1. Au₅In₄ (#12): DFT-r2SCAN interband ε2 (3 eV) 9.6, interband ε2 (5 eV) 4.2
2. AsGeInS (#156): r²SCAN+rVV10 energy above hull 56 meV/atom, cohesive energy 3.56 eV/atom, density 4.84 g/cm³